* TiHf₃N₂ (Amm2, orthorhombic): PBEsol DOS near E_F (about ±0.2 eV) 0.439 states/eV per atom
* GeBiTe2 (R-3m), (11-20) surface, 4.1 Å film: BLYP (remark: doubtful) DOS near E_F (about ±0.2 eV) 0.444 states/eV per atom